First-principles data

[LAK on r2SCAN geometries] amorphous InGaZnO4, Zn atom (bonded to 4 O; 3.05 Å from the defect) at an O vacancy (charge +2; the missing O was bonded to 3 In and 1 Zn; nearest metals In at 2.2 Å, In at 2.4 Å, Zn at 2.5 Å, In at 2.5 Å and Zn at 3.1 Å) (remark: such values missed their lab check; a learned potential made the glass): nuclear quadrupole coupling constant C_Q of ⁶⁷Zn = -16.1 MHz